{"compound": "wurtzite zinc(II) oxide", "space_group": "P63mc", "system": "S-S pair (S(O)–S(O)), charge +1, spin 1/2, about Cs symmetry, nucleus: Zn with 3 O at 1.94 to 1.95 Å and 1 S at 2.29 Å, 2.29 Å from the atom with the most spin, mean of 2 alike", "method": "PBEsol on HSE06 geometries", "remark": "this charge is never the stable one; the isotropic part lacks core polarization", "isotropic ⁶⁷Zn hyperfine coupling a [MHz]": -4.60, "axial ⁶⁷Zn hyperfine coupling b (A∥ = a + 2b) [MHz]": -0.83}